rhombohedral Sc₂SeS (#166) by HISS -> lowest optical phonon at the zone centre (negative if imaginary) 166.7 cm⁻¹
orthorhombic PbZnSn₂Se₄ (#47) by GGA-PBEsol -> computed band gap 0.00 eV
monoclinic YAsS₂ (#8) by LDA -> mean electron effective mass 0.44 m_e
tetragonal LaY₃O (#123) by GGA-PBEsol -> density of states within about 0.4 eV of the Fermi level 1.117 states/eV per atom, shear modulus (Hill average) 35.36 GPa, Young's modulus (Hill average) 89.36 GPa, highest zone-centre vibration of the computed cell 307.5 cm⁻¹, Poisson's ratio (Hill average) 0.264, longitudinal speed of sound in a polycrystal 4.371 km/s
CdHgZn2Se4 (I-4) by Stillinger-Weber (force field) -> volume 25.2 Å³/atom
cubic Ru₄Zn₃NiP₄ (#215) by HSEsol (remark: without LO-TO splitting) -> highest zone-center phonon frequency 406 cm-1
orthorhombic TaNb₂W₂Ru (#65) by GAM -> computed band gap 0.00 eV
trigonal VInAsF₆ (#143) by r²SCAN -> net magnetic moment 0.33 μB/atom